Calculations on the CH2CO* → CH2* + CO* step on MnP-type RhSi(011) (setting b < a < c) with Si termination and 15.2 Si atoms nm⁻² of precoverage (1.58 nm² cell) with rev-vdW-DF2 yield a C-C distance in the transition state (breaking bond) of 2.12 Å, a magnitude of the transition state's imaginary frequency (rigid slab) of 280 cm-1, a net Bader charge on the adsorbate in the transition state of -1.44 e and a zero-point correction to the forward barrier of -0.09 eV. Calculations on the reaction acac* → CH3C(CH)O* + CH3CO* on Ir(100) (acac: acetylacetonate) with rev-vdW-DF2 yield a C-C distance in the transition state (breaking bond) of 1.95 Å, a magnitude of the transition state's imaginary frequency (rigid slab) of 256 cm-1, a net Bader charge on the adsorbate in the transition state of -0.69 e and a zero-point correction to the forward barrier of -0.04 eV.